Computed values

rev-vdW-DF2 gives CHCNCH adsorbed on Al/Co-terminated CoAl(110) (remark: this method missed its lab check) an E_form (ref. CH4(g), NH3(g), H2(g)) of 4.05 eV.
rev-vdW-DF2 gives (CH3)3CNH on β-Mo2N(001) with both Mo and N atoms in the terminating layer (remark: this method missed its lab check) an E_form (ref. CH4(g), NH3(g), H2(g)) of 1.23 eV.
r2SCAN+rVV10//rev-vdW-DF2 gives surface-bound COOH on silicon-terminated tetragonal MoSi2(112) (remark: the same calculation in rev-vdW-DF2 missed its lab check) an E_form (ref. H2O(g), CH4(g), H2(g)) of 1.61 eV.
r2SCAN+rVV10//rev-vdW-DF2 predicts that adsorbed SiBrI2 on Si-terminated C54-TiSi2(111) (remark: the same calculation in rev-vdW-DF2 missed its lab check) has an energy of formation from HBr(g), SiH4(g), HI(g) and H2(g) of -3.38 eV.